First-principles data

At the r²SCAN+rVV10 level, PtSbTe₄ [P2/m, #10] shows a mean energy of the filled tellurium 5s states measured from the Fermi level of -11.62 eV, a per-atom electron population of the occupied Te(5p) states of 4.1 and a mean energy of the filled tellurium 5p states measured from the Fermi level of -3.33 eV.
According to r²SCAN, CuSb₂Tb [P4/nmm, #129] has a NN Cu–Sb separation of 2.65 Å, a shortest Sb–Sb distance of 3.01 Å and a NN Tb–Sb separation of 3.16 Å.
At the r²SCAN+rVV10 level, AuSe₂TeY₄ [P2/m, #10] shows an average interband dielectric loss factor ε″ over the 800–2500 nm band of 22.
At the r²SCAN level, Al₂Mg₃RhY₃ [P6̄2m, #189] shows a hyperbolic bandwidth of 0.00 eV and an average interband dielectric loss factor ε″ over the 800–2500 nm band of 34.
According to r²SCAN, Au₉In₂La₃ [Immm, #71] has a calculated bandgap energy of 0.0 eV.
According to r²SCAN, BiNiY [P6₃mc, #186] has an absorptive part of the interband relative permittivity at 0.5 eV of 5.5, an absorptive part of the interband relative permittivity at 0.75 eV of 16, an absorptive part of the interband relative permittivity at 1 eV of 16, an absorptive part of the interband relative permittivity at 1.25 eV of 13, an absorptive part of the interband relative permittivity at 1.5 eV of 12 and an absorptive part of the interband relative permittivity at 2 eV of 26.
According to r²SCAN, YScO2S [P21/m] has a single-crystal elastic constant C44 of 71.9 GPa, a single-crystal elastic constant C55 of 39.5 GPa, a single-crystal elastic constant C66 of 25.9 GPa, a single-crystal elastic constant C15 of 33.3 GPa, a single-crystal elastic constant C25 of 20.2 GPa and a single-crystal elastic constant C35 of 7.1 GPa.
At the r²SCAN level, Ti2RhGe2 [C2/m] shows an absorptive part of the interband relative permittivity at 3 eV of 13 and an absorptive part of the interband relative permittivity at 5 eV of 12.
According to r²SCAN, NiRuSr₂Zn₆ [R3̄m, #166] has an average interband dielectric loss factor ε″ over the 800–2500 nm band of 31.
According to r²SCAN, Ca₃Co₄Ge₄ [I4̄3m, #217] has an average Bader volume of Ca of 13.7 Å³, an average Bader volume of Co of 14.7 Å³ and an average Bader volume of Ge of 23.1 Å³.
According to r²SCAN, B₄RuSc [Pbam, #55] has an absorptive part of the interband relative permittivity at 0.5 eV of 39, an absorptive part of the interband relative permittivity at 0.75 eV of 30, an absorptive part of the interband relative permittivity at 1 eV of 24, an absorptive part of the interband relative permittivity at 1.25 eV of 20, an absorptive part of the interband relative permittivity at 1.5 eV of 16 and an absorptive part of the interband relative permittivity at 2 eV of 15.
At the r²SCAN level, Fe₄MnMo [F4̄3m, #216] shows an absorptive part of the interband relative permittivity at 3 eV of 20 and an absorptive part of the interband relative permittivity at 5 eV of 9.2.
According to r²SCAN, Rh₂ScY [Fm3̄m, #225] has a reflectance at 450 nm of 28 %, a reflectance at 550 nm of 47 %, a reflectance at 633 nm of 53 % and a reflectance at 650 nm of 55 %.
According to r²SCAN, GaLa₆Mg₅ [Cmmm, #65] has a K0 of 37 GPa.
According to r²SCAN, BaPdCuIn [R3m] has an average Bader volume of Ba of 30.5 Å³, an average Bader volume of Pd of 26.1 Å³, an average Bader volume of Cu of 20.3 Å³ and an average Bader volume of In of 26.2 Å³.
According to HSE, CuLa₂MnSe₅ [Cmc2₁, #36] has a calculated bandgap energy of 0.0 eV.